PtZrS2Se2 (Pm, monoclinic), ultrathin sheet, 1 ML; rev-vdW-DF2; formation enthalpy -0.83 eV atom⁻¹